First-principles data

compound & case & functional & remark & result \\
\hline
amorphous SiO₂ with 4.1×10¹⁴ OH/cm² & bis(cyclopentadienyl)dimethylhafnium adsorbed on a full inhibitor layer of trimethoxy(propyl)silane (bound by Si(nPr)(OMe)3 + H* → SiC5H13O2* + CH4O; 2.8 per nm²), less one molecule per cell,, supercell area of 1.45 nm² & transition-state theory on rev-vdW-DF2//r2SCAN+rVV10 & not checked against measurements; one patch of a glass that a learned potential made; the slab has a lower form; with estimated vibrations & molecular desorption activation energy from the local Arrhenius slope at 250 °C 0.60 eV; log10 k_des (k_des in s⁻¹) for desorption of the intact molecule at 150 °C 10.6; log10 k_des (k_des in s⁻¹) for desorption of the intact molecule at 250 °C 12.0; log10 k_des (k_des in s⁻¹) for desorption of the intact molecule at 350 °C 12.9 \\
clean ruthenium (0001) surface & tetrakis(dimethylamido)hafnium adsorbed on a full inhibitor layer of aniline (bound by aniline → C6H6N* + ½ H2; 1.9 per nm²), supercell area of 1.57 nm² & transition-state theory on optB88-vdW//r2SCAN+rVV10 & not checked against measurements; with estimated vibrations & molecular desorption activation energy from the local Arrhenius slope at 250 °C 1.28 eV; log10 k_des (k_des in s⁻¹) for desorption of the intact molecule at 150 °C 8.3; log10 k_des (k_des in s⁻¹) for desorption of the intact molecule at 250 °C 11.2 \\
β-phase Si₃N₄ (0001) facet with areal densities [Si-H] = 6.0 nm⁻² and [NH] = 6.0 nm⁻² & HfCl4 adsorbed, supercell area of 1.50 nm² & transition-state theory on rev-vdW-DF2//r2SCAN+rVV10 & not checked against measurements & molecular desorption activation energy from the local Arrhenius slope at 250 °C 0.46 eV; log10 k_des (k_des in s⁻¹) for desorption of the intact molecule at 150 °C 10.8; log10 k_des (k_des in s⁻¹) for desorption of the intact molecule at 250 °C 11.9; log10 k_des (k_des in s⁻¹) for desorption of the intact molecule at 350 °C 12.6; log10 k_des (k_des in s⁻¹) for desorption of the intact molecule at 450 °C 13.1 \\
bare W(110) & tetrakis(tert-butoxo)hafnium adsorbed on a full inhibitor layer of butanal (bound by butanal → C4H7O* + ½ H2; 4.0 per nm²), less one molecule per cell,, 1.48 nm² cell & transition-state theory on r2SCAN+rVV10 & not checked against measurements; with estimated vibrations & molecular desorption activation energy from the local Arrhenius slope at 250 °C 1.03 eV; log10 of the desorption prefactor of the molecularly adsorbed species in s⁻¹ at 250 °C 20.8; log10 k_des (k_des in s⁻¹) for desorption of the intact molecule at 150 °C 8.5; log10 k_des (k_des in s⁻¹) for desorption of the intact molecule at 250 °C 10.9; log10 k_des (k_des in s⁻¹) for desorption of the intact molecule at 350 °C 12.5 \\